Computed values

Q: What does r2SCAN give for substitutional C on the O site near the a-SiO2/a-InGaZnO4 interface, model 2 (within non-crystalline SiO2, 1.7 Å from interface no. 1) (remark: one site in one model; shallow levels aren't counted; includes a wider rearrangement of the stack; a more oxidized form may be more stable)?
A: The energetically favored charge state with the Fermi level at the top of the valence band of amorphous InGaZnO4 is 4 e.